| Formula | Case | Theory | Remark | Result |
|---|---|---|---|---|
| slab of Ge(110) whose top-layer atoms are each capped with one H | etch step (*Ge)(*GeH)2GeF + HCl(g) → (*Ge)(*GeH)GeClF + *GeH2 (HCl breaking the Ge-Ge chain bond), simulation cell of 1.36 nm² | r2SCAN+rVV10 | - | Ge-Cl distance at the transition state (a bond that the reaction forms) 2.58 Å; Ge-H distance at the transition state (a bond that the reaction forms) 1.80 Å; scissile Cl–H bond length in the transition structure 1.57 Å; scissile Ge–Ge bond length in the transition-state geometry 2.91 Å; transition-state imaginary frequency ν‡ (lower limit) 682 cm⁻¹ |
| Si0.5Ge0.5(100)(2×1) at 1 ML H coverage (one H on each dimer atom) | reaction Ge-H* + SiH2Cl2 → Ge-Cl* + SiH3Cl, A = 1.22 nm² per cell | r2SCAN+rVV10 | one random arrangement of the alloy | dTS(Ge–Cl) of the bond formed in the reaction 2.71 Å; dTS(Si–H) of the bond formed in the reaction 1.54 Å; dTS(Ge–H) of the bond cleaved in the reaction 1.86 Å; dTS(Si–Cl) of the bond cleaved in the reaction 2.53 Å; lower bound on ν_imag of the transition state 123 cm⁻¹; ZPE correction to the transition-state energy, relative to the separated reactants 0.00 eV |